Computed values

crystal & case & functional & remark & result \\
\hline
free pair of neutral sulfur and molybdenum atoms & spin-polarized (unrestricted), lowest state found & scalar-relativistic LDA & unlike r2SCAN's & net number of unpaired electrons at 0.9 Å 0.00; net number of unpaired electrons at 1.4 Å 2; net number of unpaired electrons at 1.5 Å 2; net number of unpaired electrons at 1.6 Å 2; net number of unpaired electrons at 1.8 Å 2 \\
an isolated pair of neutral O and Ne atoms & lowest electronic state found, spin-unrestricted & scalar-relativistic r2SCAN & - & net number of unpaired electrons at 0.07 Å 0.00; net number of unpaired electrons at 0.1 Å 0.00; net number of unpaired electrons at 0.125 Å 0.00; net number of unpaired electrons at 0.15 Å 0.00; net number of unpaired electrons at 0.2 Å 2; net number of unpaired electrons at 0.25 Å 2 \\
free pair of neutral cobalt and lead atoms & spin-polarized (unrestricted), lowest state found & scalar-relativistic r2SCAN & - & net number of unpaired electrons at 1.4 Å 1; net number of unpaired electrons at 1.5 Å 1; net number of unpaired electrons at 1.6 Å 1 \\
free pair of neutral helium and rhenium atoms & spin-polarized (unrestricted), lowest state found & scalar-relativistic LDA & unlike r2SCAN's & net number of unpaired electrons at 1 Å 1; net number of unpaired electrons at 1.1 Å 1; net number of unpaired electrons at 1.5 Å 3 \\